Simulation summary

Formula & Space group & System & Functional & Average volume per atom [Å3/atom] \\
\hline
SnGeSi & #8 & ε$_{biax}$ = +1.6% in the (001) plane & PBE & 26.9 \\